compound  space group  system  method  remark  theoretical widest band gap in the vicinity of the Fermi level [eV]  theoretical E_LUMO − E_HOMO [eV]  experiment
1T-SnSe2  #164  indium-for-tin substitution (In(Sn)), 1/9 substitution  hybrid DFT (HSE06)  doubtful: the step to a band edge, which was taken from another method's bands, may not hold here  0.450  0.000  undoped SnSe2 (P-3m1): band gap = 1.02 eV
Al5GaN6  #157  -  HSE06@PBE  -  4.948  4.948  -
In2Sc2YN5  #8  neutral scandium vacancy (V(Sc)) (site 2 of 2), 30-atom simulation cell  DFT-PBE  doubtful: the moment doesn't fit the electron count, so bands are partly filled on this k-mesh  1.566  0.000  -
Cs2RbI3  I4/mmm  neutral Rb-on-Cs antisite, 30-atom cell  HSE06+D3(BJ)  -  4.939  4.939  -